Q: What does optB88-vdW//rev-vdW-DF2 give for the reaction CH3C(CH2)NH2* → CH3C(CH)NH2* + H* on Si-terminated CoSi2(111) (remark: the same calculation in rev-vdW-DF2 missed its lab check)?
A: The transition-state energy relative to the adsorbed reactant is 0.75 eV and the ETS relative to the gas-phase reactant is -0.41 eV.

Task: estimate the HSE06 result for interstitial W in Dy2O3 (space group Ia-3) (with the pure elements as reservoirs) (remark: a lower state may be missing; a hybrid suits this metal reservoir poorly; the guest's 4f shell is frozen; not checked against measurements).
Answer: ΔHf (EF = E_VBM + Eg/2) 4.27 eV, equilibrium charge state for a mid-gap Fermi level 3 e, formation energy at the VBM for charge state +5 -7.68 eV, formation energy at the VBM for charge state +4 -5.87 eV, formation energy at the VBM for charge state +3 -3.94 eV and formation energy at the VBM for charge state +2 -0.80 eV

Q: What does PBEsol give for the CsCl-type NiAl(110) / C11b MoSi2(110) junction (listed bottom to top, common cell with 8:5 surface unit cells, peak strain 1.7%, successive crystals' close-packed directions rotated 24°) (remark: the same calculation in r2SCAN missed its lab check; an idealized interface)?
A: The Wad (MoSi2 on NiAl) is 3.23 J/m^2.

Task: estimate the PBEsol (partly with r2SCAN force constants) + T-matrix and Boltzmann transport result for a substitutional Cr dopant in Si (defect conc. 1E20/cm³, zero charge, 2 unpaired e⁻) (remark: the same calculation in r2SCAN missed its lab check; leaves out scattering by the defect's spin or reorientation; from a small supercell, whose images affect the defect strongly).
Answer: lattice thermal conductivity κL at 200 K 103 W m⁻¹ K⁻¹, lattice thermal conductivity κL at 400 K 53.4 W m⁻¹ K⁻¹ and lattice thermal conductivity κL at 600 K 36.8 W m⁻¹ K⁻¹

Q: What does ωB97M(2)//PBE0-D3(BJ) give for the gas-phase reaction InH2(nPr) → InH + C3H8 (remark: not checked against measurements)?
A: The Δ‡H at 298 K (one step) is 219.3 kJ mol⁻¹.

Task: estimate the ωB97M-V//r2SCAN+rVV10 result for the etch step (*O)2(*S)SiF + HF(g) + H2O(g) → (*O)(*S)SiF2 + *OH + H2O(g) (HF breaking the Si-O back bond, with H2O as the proton's relay; S in place of one of the site's O neighbours) on hydroxylated α-cristobalite SiO2(101) with 4.9 single silanols per nm² (1.63 nm² surface cell) (remark: not checked against measurements).
Answer: total co-adsorption energy of the two molecules in the initial state, negative for binding -1.13 eV, E_rxn, isolated reactants to isolated products 0.10 eV, energy of the separated products relative to the separated reactants, at the most favourable site found -0.29 eV and reaction energy to the adsorbed products, referenced to the separated reactants, excluding desorption -0.29 eV

Q: What does HSE06 (partly with r2SCAN force constants) + T-matrix and Boltzmann transport give for a Na interstitial defect in c-BN (q = +1, no scattering by free electrons or holes) (remark: the same calculation in r2SCAN missed its lab check on dopants that give free carriers; the defect's scattering is probably a little low)?
A: The κ_lat(300 K) at a defect concentration of 1×10¹⁷ cm⁻³ is 902 W m⁻¹ K⁻¹, the lattice thermal conductivity at 300 K for a defect concentration of 1 × 10¹⁸ cm⁻³ is 873 W m⁻¹ K⁻¹, the κ_lat(300 K) at a defect concentration of 1×10¹⁹ cm⁻³ is 694 W m⁻¹ K⁻¹, the lattice contribution to the thermal conductivity at 300 K with 1 × 10²⁰ defects per cm³ is 344 W m⁻¹ K⁻¹ and the kL (300 K, defect conc. 1e21 cm⁻³) is 132 W m⁻¹ K⁻¹.

Q: What does rev-vdW-DF2 give for SiH2F2 adsorbed on the Si-terminated C54 TiSi2(111) surface (remark: this method missed its lab check on binding energies; some starts fell apart, so it may be short-lived)?
A: The adsorption free energy in the harmonic approximation at 200 °C and 10 Pa is 0.75 eV, the adsorption free energy in the harmonic approximation at 300 °C and 10 Pa is 0.99 eV and the adsorption free energy in the harmonic approximation at 400 °C and 10 Pa is 1.22 eV.

Q: What does HSE06 give for a F interstitial defect in bixbyite In2O3 (space group Ia-3) (charge 0, spin 1/2, about C1 symmetry, nucleus: O with 3 In at 2.11 to 2.27 Å and 1 F at 2.26 Å, with the most spin)?
A: The Fermi contact hyperfine coupling a_iso of ¹⁷O is -51.2 MHz, the ¹⁷O anisotropic HFCC A_aniso (A∥ = A_iso + 2A_aniso) is -130 MHz, the ¹⁷O nuclear quadrupole coupling e²Qq/h is -13.3 MHz, the η_EFG is 0.12, the atomic spin population (Voronoi partitioning) is 0.859 electrons and the atomic s spin population ρs (PAW sphere) is 0.013 electrons.

Q: What does HSE06 on r2SCAN geometries give for an O atom (bonded to 2 In and 1 Ga; 2.72 Å from the defect) at an O vacancy holding one H (charge +1; as H on metal; the missing O was bonded to 4 In; nearest metals In at 2.1 Å, In at 2.2 Å, In at 2.3 Å, Ga at 3.3 Å and In at 3.6 Å) in amorphous In-Ga mixed oxide with a molar In-to-Ga ratio of 1:2 (remark: such values missed their lab check; a learned potential made the glass)?
A: The ¹⁷O quadrupolar coupling constant C_Q is 6.25 MHz.

Q: What does RPBE//rev-vdW-DF2 give for Al(iPr-amd)(C2H5)* on the mixed Al/Ni termination of NiAl(110) (iPr-amd: N,N'-diisopropylacetamidinate) (remark: the same calculation in rev-vdW-DF2 missed its lab check)?
A: The formation energy (reference phases: Al(s), CH4(g), NH3(g), H2(g)) is 9.18 eV.

Q: What does scalar-relativistic PBE0 give for the Cr + Ir system (two neutral atoms in free space) (head-on approach along the lowest potential curve found, at the stated c.m. energy) (remark: not checked against measurements; lacks spin-orbit coupling, which matters here)?
A: The distance of closest approach at 1 eV is 1.675 Å, the distance of closest approach at 3 eV is 1.594 Å, the distance of closest approach at 10 eV is 1.450 Å, the distance of closest approach at 30 eV is 1.277 Å and the distance of closest approach at 100 eV is 1.058 Å.

Task: estimate the transition-state theory on ωB97M-V//r2SCAN+rVV10 with a CCSD(T) cluster correction result for the reaction GaCl3(g) + H* → GaCl2* + HCl(g) (exchange with a surface group; the two bonds swap partners) at a surface Ge atom next to Ge on Si(001)-(2×1):H (2.36 nm² surface cell) (remark: not checked against measurements).
Answer: log10 k (s⁻¹) for barrier crossing from the adsorbed state, 800 °C 7.3 and log10 k (s⁻¹) for barrier crossing from the adsorbed state, 1000 °C 8.3

Task: estimate the RPBE//rev-vdW-DF2 result for an adlayer of SiCl on Mo(111) (1.2 nm² cell).
Answer: integral formation energy per adsorbate at 0.8 nm⁻² coverage, vs. SiH4(g), HCl(g) and H2(g) -2.29 eV, integral formation energy per adsorbate at 5.8 nm⁻² coverage, vs. SiH4(g), HCl(g) and H2(g) -2.40 eV, integral formation energy per adsorbate at 6.7 nm⁻² coverage, vs. SiH4(g), HCl(g) and H2(g) -2.22 eV, integral formation energy per adsorbate at 7.5 nm⁻² coverage, vs. SiH4(g), HCl(g) and H2(g) -2.09 eV, integral formation energy per adsorbate at 10.0 nm⁻² coverage, vs. SiH4(g), HCl(g) and H2(g) -1.65 eV and integral formation energy per adsorbate at 10.8 nm⁻² coverage, vs. SiH4(g), HCl(g) and H2(g) -1.52 eV

Task: estimate the ωB97M-V//ωB97X-D3(BJ) result for the gas-phase dissociative ionization e⁻ + Sn(iPr)(NMe2)2 → Sn(NMe2)2⁺ + iPr + 2 e⁻ (remark: not checked against measurements).
Answer: thermochemical threshold Eth(0 K) 7.77 eV

Task: estimate the HSE06-D3(BJ)//r2SCAN+rVV10 result for the reaction O-H* + Ru(C6H6)(chd) → O-Ru(chd)(C6H6·H)* (Ru(C6H6)(chd) = (benzene)(1,3-cyclohexadiene)ruthenium) on native copper oxide modeled as Cu2O(100) with 5.6 bridging OH nm⁻² (1.43 nm² supercell) (remark: not checked against measurements).
Answer: ΔE_rxn (separated reactants → adsorbed products) 0.44 eV

Q: What does scalar-relativistic r2SCAN give for the Sr + Os system (two neutral atoms in free space) (lowest-energy spin-unrestricted solution found)?
A: The ⟨S**2⟩ at r = 0.35 Å is 2.11, the ⟨S**2⟩ at r = 0.4 Å is 2.01, the ⟨S**2⟩ at r = 0.45 Å is 0.00, the ⟨S**2⟩ at r = 0.5 Å is 0.00, the ⟨S**2⟩ at r = 0.6 Å is 0.00 and the ⟨S**2⟩ at r = 0.7 Å is 0.00.

Task: estimate the HSE06 result for N_O in amorphous In-Ga oxide (In:Ga = 2:1) (on a threefold O site with Ga (1.87, 1.92 Å) and In (2.24 Å) neighbors in the defect-free host, Fermi energy at the conduction band edge, with respect to ½N2 and ½O2) (remark: a learned potential made the glass; not checked against measurements, and a related check on crystals missed; one site in one model; may include the glass's own relaxation).
Answer: ΔEf (charge +1) 4.54 eV and ΔEf (charge -1) 4.04 eV

Q: What does HSE06 on r2SCAN geometries give for an O atom (bonded to 4 Zn; 3.16 Å from the defect) at interstitial H (charge -1; as a hydroxyl; nearest metals Zn at 2.4 Å, In at 2.5 Å, Zn at 2.6 Å, In at 2.6 Å and Zn at 2.8 Å) in amorphous In-Zn oxide (In:Zn = 1:3) (remark: such values missed their lab check; a learned potential made the glass; metals trap two of the electrons, and in HSE06 such forms are almost never as stable as charge +1; includes a lasting rearrangement of the glass)?
A: The ¹⁷O quadrupolar coupling constant C_Q is 2.42 MHz.

Q: What does PBEsol (partly with r2SCAN force constants) + T-matrix and Boltzmann transport give for substitutional In on the Si site in beta-Si3N4 (space group P63/m) (orientationally averaged, -3 charge state, In displaced on relaxation into an interstitial–vacancy-like pair, without phonon–carrier scattering) (remark: the same calculation in r2SCAN missed its lab check on dopants that give free carriers; the defect's scattering is probably a little low; this method makes the pure crystal's conductivity far too high; a defect's relative effect may be much too large)?
A: The critical defect concentration for a 10% drop in κL at 300 K is 2.2e+18 cm⁻³ and the critical defect concentration for a 50% drop in κL at 300 K is 3.3e+19 cm⁻³.

Q: What does PBEsol give for substitutional Au on the C site in 4H-SiC (space group P63mc) (4H, hexagonal C site, charge state +3) (remark: from a small supercell, whose images affect the defect strongly)?
A: The on-site force constant of Au along the softest direction is 15.6 eV/Å², the on-site IFC of Au (intermediate axis) is 15.6 eV/Å² and the largest eigenvalue of the on-site force-constant matrix of Au is 16.0 eV/Å².

Q: What does RPBE give for a lattice vacancy in Nb (at the lowest point of the migration energy curve) (remark: the same calculation in PBEsol missed its lab check)?
A: The defect relaxation volume is -7.7 Å3.

Q: What does PBE0-D3(BJ)//ωB97X-D3(BJ) give for the gas-phase dissociative ionization e⁻ + Ru(allyl)Br(CO)2 → Ru(allyl)Br(CO)⁺ + CO + 2 e⁻ (remark: not checked against measurements)?
A: The thermochemical threshold Eth(0 K) is 9.43 eV.

Task: estimate the r2SCAN-D4//ωB97X-D3(BJ) result for Cl atom loss from gaseous HfCl3(NH3) to form HfCl2(NH3) (remark: not checked against measurements).
Answer: bond strength (BDE, 0 K) 5.49 eV